Computed values

Crystal; Symmetry; System; Theory; Result; lab value
BaZnC2O6; R-3, no. 148; -; r2SCANh; formation energy -2.01 eV/atom; -
Ti3PN; Cmcm, no. 63; -; r²SCAN; magnetic moment 0.00 Bohr magnetons per atom; -
freieslebenite PbAgSbS3; -; -; r²SCAN; calculated Eg 1.46 eV; band gap = 1.5 eV (freieslebenite)
Ra2Ge; Pnma; -; HSE06; formation energy -0.39 eV/atom; -
HfWSi; Pnma; (210) surface; r2SCAN+rVV10; work function Φ 4.57 eV; -
HfCs6S4; P6_3mc, no. 186; -; r2SCAN+rVV10; bulk modulus B0 12 GPa; -
CrCaO4; I4_1/amd, no. 141; -; Boltzmann equation in r2SCAN; "off-diagonal share of the lattice thermal conductivity at 300 K from r2SCAN Boltzmann transport 7.08 %; mean relative spectral width of the phonon modes at 300 K from Boltzmann transport theory at the r²SCAN level 2.86 %"; -
ZnZr5Sb3; P6_3/mcm, no. 193; -; the Boltzmann equation for a metal (r2SCAN, scaled by Ziman's formula, with PBEsol's spin-orbit correction); Ziman resistivity ρe-ph at T = 77 K (r²SCAN plus SOC correction, if any) 8.14 μΩ-cm; -
FeB-type HfSi; Pnma; -; r²SCAN; "density ρ 10.13 g/cm^3; ΔE vs. competing phases -84 meV per atom; cohesive energy Ec 6.37 eV/atom; DOS at the Fermi level 0.19 per eV per atom"; density = 10.28 g/cm³ (X-ray)
AuRb2I4; Pbam, no. 55; -; r²SCAN; atomic volume 45.8 Å^3/atom; -
Ba3Ti2O7; Fmm2; -; r²SCAN; "aa component of the lattice thermal conductivity tensor at 300 K (BTE with r2SCAN force constants) 5.05 W m⁻¹ K⁻¹; κL along b at 300 K (r2SCAN, phonon BTE) 2.81 W m⁻¹ K⁻¹; lattice contribution to the c-axis thermal conductivity at 300 K from Boltzmann transport theory at the r2SCAN level 4.41 W m⁻¹ K⁻¹; Λ at κ_cum/κL = 0.5 (r2SCAN phonon BTE, 300 K) 41.8 nm; average LTC at 300 K excluding isotope scattering, from r2SCAN Boltzmann transport calculations 4.10 W m⁻¹ K⁻¹; proportion of heat-carrying phonon scattering due to four-phonon interactions in an r2SCAN BTE calculation at 300 K 7.0 %"; -
Zr7Ba2O16; R-3, no. 148; -; HSE06; "calculated direct band gap 5.69 eV; density ρ 5.95 g/cm^3; ΔE vs. competing phases 29 meV per atom"; -